Task: estimate the PBEsol on HSE06 geometries result for Si at the Zn position next to a missing Zn atom in B4 ZnO (charge +2, spin 1, about Cs symmetry, nucleus: O with 4 Zn at 1.95 to 1.98 Å, 3.03 Å from the atom with the most spin, mean of 2 alike).
Answer: ¹⁷O isotropic hyperfine coupling constant -0.40 MHz, axial component of the ¹⁷O hyperfine tensor, (A∥ − A_iso)/2 -3.21 MHz, oxygen-17 quadrupole coupling constant (QCC) -0.59 MHz and N↑ − N↓ in the atom's Voronoi cell 0.045 electrons

Task: estimate the r²SCAN-D4//ωB97X-D3(BJ) result for the S⁻ + Sb channel in DEA to gaseous SbS (remark: not checked against measurements).
Answer: 0 K thermochemical limit for the reaction 1.59 eV

Task: estimate the PBEsol + transition-state theory with r²SCAN vibrations result for PtAl (P2_13, #198) (Pt-rich by 0.2 at.%) (remark: the same calculation in r2SCAN missed its lab check on diffusion in compounds; a lower path may exist).
Answer: Arrhenius activation energy of the Pt net-transport diffusion coefficient (not the tracer one) at 300 °C 2.03 eV, log10 of the mass-transport (non-tracer) diffusion coefficient of Pt in cm²/s at 100 °C -32.1, log10 of the mass-transport (non-tracer) diffusion coefficient of Pt in cm²/s at 300 °C -22.6 and log10 of the mass-transport (non-tracer) diffusion coefficient of Pt in cm²/s at 400 °C -19.9

Q: What does RPBE//rev-vdW-DF2 give for Rh(CH3C(O)CHC(CH2)O)(C2H4)2 adsorbed on Rh(111) precovered with 15.9 Si per nm² (slab cell with a surface area of 1.57 nm²) (remark: the same calculation in rev-vdW-DF2 missed its lab check on clean surfaces; it binds differently on the clean surface)?
A: The adsorption energy difference from the bare surface (positive if weaker) is 0.12 eV.

Task: estimate the r²SCAN result for an O atom (bonded to 1 In, 1 Ga and 2 Zn; 2.79 Å from the defect) at an O vacancy holding one H (charge +1; as H on metal; the missing O was bonded to 1 In, 1 Ga and 1 Zn; nearest metals Zn at 1.9 Å, In at 2.2 Å, Zn at 2.7 Å, Ga at 2.9 Å and In at 3.2 Å) in amorphous InGaZnO4 of low density (5.24 g/cm³) (remark: not checked against measurements; a learned potential made the glass; without the cell's charged background, about 0.2 eV higher per unit of positive charge; with the core hole its sign may differ).
Answer: O 1s BE shift (initial state only) vs. mean O BE of the defect-free film 0.60 eV and initial-state O 1s core-level binding energy shift relative to the same atom in the defect-free structure 0.10 eV

Q: What does r²SCAN give for interstitial H in amorphous In2O3 (charge -1, as a hydroxyl whose O is bonded to In at 2.14 Å, In at 2.17 Å, In at 2.27 Å, with the next O 1.49 Å from H) (remark: a learned potential made the glass; this method's wavenumbers just missed their lab check)?
A: The O-H stretching vibration wavenumber without anharmonic correction is 2457 cm⁻¹, the r(O–H) is 1.029 Å and the Q_B(H) is 0.63 e.

Q: What does transition-state theory on PBE0-D3(BJ) give for the gas-phase reaction SiH2(NEt2)2 + HF → SiH2F(NEt2) + HNEt2 (remark: not checked against measurements; the barrier from the reactants' complex may be much higher)?
A: The log10 of the pseudo-first-order rate coefficient (s⁻¹) at 200 °C under 100 Pa of the co-reactant is 1.4, the log10 of the pseudo-first-order rate coefficient (s⁻¹) at 300 °C under 100 Pa of the co-reactant is 1.5 and the log10 of the pseudo-first-order rate coefficient (s⁻¹) at 400 °C under 100 Pa of the co-reactant is 1.6.

Task: estimate the PBEsol on HSE06 geometries result for the model's 17 O atoms bonded to four Hf in the amorphous HfO2 in a stack of a-HfO2/a-Al2O3 stack (remark: atoms' shifts narrowly missed their lab check; one small model of the interface).
Answer: mean initial-state O 1s BE shift vs. the mean line inside the a-HfO2 0.22 eV, minimum initial-state O 1s core-level shift relative to the mean line inside the amorphous HfO2 -0.46 eV and highest O 1s core-level BE shift excluding final-state effects, referenced to the mean line inside the amorphous HfO2 0.62 eV

Task: estimate the optB88-vdW//rev-vdW-DF2 result for the overall reaction MoO2I2(g) + 3 HCOOH(g) → Mo(s) + 3 CO2(g) + 2 H2O(g) + 2 HI(g) (remark: this method missed its lab check, putting depositions too far uphill).
Answer: ΔE_elec of reaction 0.81 eV, thermodynamic driving force as ΔG of reaction at 200 °C, each gas at 1 bar -1.17 eV, thermodynamic driving force as ΔG of reaction at 300 °C, each gas at 1 bar -1.53 eV and thermodynamic driving force as ΔG of reaction at 400 °C, each gas at 1 bar -1.89 eV

Task: estimate the rev-vdW-DF2 result for As_Si in the topmost plane of tetragonal MoSi2(112) (Si termination) (remark: this method missed its lab check on pure metals).
Answer: energy change on replacing one silicon atom with arsenic drawn from gaseous AsH3 less 3/2 H2, the removed atom going to solid silicon -1.35 eV and energy of the impurity at this site relative to the same kind of site 4.4 Å deep (negative means more stable here) -1.13 eV

Task: estimate the PBEsol on r²SCAN+rVV10 geometries result for rutile-structured TiO2 with 2 yttrium substituted for titanium and 1 missing oxygen atom per 8 formula units ((001) film held at +2% biaxial epitaxial strain, most favorable configuration found, Imm2 (No. 44), ideal rutile coordinate system with a ≤ b) (remark: this method missed its lab check).
Answer: electronic dielectric constant along a 5.29, clamped-ion permittivity along the b axis 5.29 and optical dielectric constant along the c axis 5.89

Q: What does HSE06 give for Fe at the In position in InSb-I (remark: a further charge may be stable; this method missed its lab check)?
A: The upper limit of the stable charge-state range is 0.00 e and the q_min (lowest stable charge state) is -1 e.

Task: estimate the ωB97M-V//ωB97X-D3(BJ) result for gaseous VO(OiPr) (name: isopropoxooxovanadium) (remark: the singlet is spin-contaminated, so the true gap is probably about twice this).
Answer: singlet–triplet electronic energy gap (E_S − E_T) 0.41 eV

Q: What does RPBE + Boltzmann transport give for CaCu5 (P6/mmm, #191) (remark: the same calculation in r2SCAN missed its lab check)?
A: The phonon-limited electrical resistivity along a at 673 K is 18.4 uOhm cm, the ρ_ph along the c axis at 673 K is 8.89 uOhm cm and the orientationally averaged phonon-limited resistivity at 673 K is 13.6 uOhm cm.

Task: estimate the r²SCAN+rVV10 result for a surface Ru atom (bonded to O and 9 Ru, and to Cl of the adsorbate; 1.1 Å below the adsorbate-free surface's top heavy atom; one of 2 alike) beside reacted WOCl4 (split into Cl3OW (on O and Ru) and Cl (on Ru)) on Ru(0001)-(2×2) with 0.25 ML of O in hcp sites (θ = 0.99 nm⁻²) (remark: other products may be lower).
Answer: d(Ru–O) 2.08 Å, min. Ru-Ru bond distance 2.57 Å, longest Ru-Ru bond distance 2.87 Å and surface–adsorbate Ru–Cl bond length 2.51 Å

Task: estimate the r²SCAN+rVV10 result for the reaction Si-H + HF → Si-F + H2 of one molecule with one Si-H bond in hydrogenated a-SiCN containing 21 atom % H (Si46N32C26H28 supercell) (at one 1.49 Å bond picked as typical, with the attacked Si bonded to H at 1.49, N at 1.87, C at 1.88 and C at 1.98 Å, and the leaving H to 1 Si, with the molecule beside it, before it reacts) (remark: the glass is a bond-switching model).
Answer: partial charge of the attacked silicon from Bader analysis 2.74 e, q_Bader(leaving H) -0.67 e, AIM charge on the fluorine atom from the reactant molecule -0.81 e and QTAIM charge of the transferred H atom 0.73 e